Simulation summary

When a Cl substitutional on Se (Cl_Se) in Ge₄Se₃S (P1̄) (atomically ordered alloy, substitution at the 2i Wyckoff site, 3 neighbouring Ge atoms, average site–Ge distance 2.56 Å) is calculated with DD-RSH-CAM, the shortest Cl–Ge bond length, q = +1 is 2.50 Å, the Δr(Cl) from the lattice site, q = +1 is 0.21 Å, the shortest Cl–Ge bond length, q = -1 is 2.38 Å and the Δr(Cl) from the lattice site, q = -1 is 0.26 Å.

We ran hybrid DFT (HSE06) on a Cl substitutional on Te (Cl_Te) in alpha-GeTe and found that its shortest Cl–Ge bond length, q = +1 is 2.56 Å and its Δr(Cl) from the lattice site, q = +1 is 0.37 Å.